Calculations on monoclinic intermetallic MoZn (#11) with r²SCAN yield a density of states N(E) averaged over approximately E_F ± 0.2 eV of 0.410 states/eV per atom, a mean Fermi velocity ⟨v_F⟩ of 4.430 10⁵ m/s, a Drude plasma energy ħω_p averaged over directions of 4.284 eV and a mean ρ_0 × λ over crystal directions of 14.86 10⁻¹⁶ Ω m².

With WC+SOC, we obtain for tetragonal intermetallic Lu2PdAg (#123) a density of states N(E) averaged over approximately E_F ± 0.2 eV of 0.637 states/eV per atom.

With GGA-PBEsol, we obtain for tetragonal intermetallic Pt2AgAu5 (#139) (-1% [110] uniaxial strain) a density of states N(E) averaged over approximately E_F ± 0.2 eV of 0.437 states/eV per atom, an E(ε) − E(0) of 0.192 meV per atom and an axial stress under uniaxial loading (tensile positive) of -0.400 GPa.

Calculations on rhombohedral intermetallic La2CoSn (#160) (+1.6% biaxial strain parallel to (11-20), zero out-of-plane strain) with GGA-PBEsol yield a density of states N(E) averaged over approximately E_F ± 0.2 eV of 0.922 states/eV per atom, a mean Fermi velocity ⟨v_F⟩ of 2.365 10⁵ m/s, an E(ε) − E(0) of 4.097 meV per atom and an avg. in-plane stress (+ = tension) of 1.568 GPa.

Calculations on hexagonal ordered GdNiGe0.5Si0.5 (#187) with r2SCAN+SOC yield a density of states N(E) averaged over approximately E_F ± 0.2 eV of 0.782 states/eV per atom, a largest local magnetic moment (spin contribution) of 6.813 μB and a magnitude of the largest atomic orbital magnetic moment of 0.020 μB.

Calculations on trigonal hafnium niobium vanadium nitride Hf2Nb2VN5 (#156) with r²SCAN yield a density of states N(E) averaged over approximately E_F ± 0.2 eV of 0.349 states/eV per atom.

Calculations on L12 MnPt3 (Pm-3m) with HLE17 yield a density of states N(E) averaged over approximately E_F ± 0.2 eV of 0.857 states/eV per atom, a mean Fermi velocity ⟨v_F⟩ of 4.110 10⁵ m/s, a spin polarisation near the Fermi level of -11.64 % and a largest local magnetic moment (spin contribution) of 4.313 μB. Experiment gives MnPt3 (Pm-3m) an ordered moment of 3.64 μB (Cu3Au type, for Mn, ordered state).

With GGA-PBEsol, we obtain for Zr4PdHg (P4/mmm) a density of states N(E) averaged over approximately E_F ± 0.2 eV of 0.805 states/eV per atom, a polycrystalline shear modulus in the Voigt-Reuss-Hill approximation of 39.85 GPa, a VRH Young's modulus of 107.9 GPa, a C11 of 182.8 GPa, a C12 of 80.43 GPa and a C13 of 113.5 GPa.

With GGA-PBEsol, we obtain for orthorhombic ordered Sn0.6Si0.4 (#44) (ε = +1% along [010], all other strain components zero) a density of states N(E) averaged over approximately E_F ± 0.2 eV of 0.075 states/eV per atom, an E(ε) − E(0) of 0.868 meV per atom and an axial stress under uniaxial loading (tensile positive) of 0.990 GPa.

Calculations on rhombohedral In4NP3 (#160) (under biaxial strain of +1% in the (0001) plane) with HSE06 (remark: doubtful: the average over energy may be far from the value at the Fermi level itself, and can even change the other way) yield a density of states N(E) averaged over approximately E_F ± 0.2 eV of 0.031 states/eV per atom.

Calculations on trigonal intermetallic Ta2W3Mo4 (#164) with LAK (remark: doubtful) yield a density of states N(E) averaged over approximately E_F ± 0.2 eV of 0.322 states/eV per atom.

With rev-vdW-DF2, we obtain for gamma-TiAl (#123) a density of states N(E) averaged over approximately E_F ± 0.2 eV of 0.917 states/eV per atom and a mean Fermi velocity ⟨v_F⟩ of 3.633 10⁵ m/s.